Calculated properties

At the rev-vdW-DF2 level, solid Tl4(OtBu)4 (molecular crystal, sp. gr. P-43n, Z(primitive) = 8) shows a mean Tl-O bond length of 2.521 Å, a shortest intermolecular H-H contact of 2.17 Å, a shortest intermolecular C-H contact of 2.97 Å, a shortest intermolecular C-C contact of 3.96 Å and a shortest intermolecular Tl-C contact of 3.93 Å.